Computed values

[r2SCAN+rVV10] TaCaCsS4 in P21/m: conduction-band effective mass along b = 0.74 m_e, electron m* at 4° relative to [10−1] = 2.8 m_e, electron m* at 16° relative to [101] = 4.5 m_e